DFT results

r²SCAN run on LaTl5Te4 (space group C2/m), (010) surface, 6.9 Å film finished: surface energy = 0.32 J/m²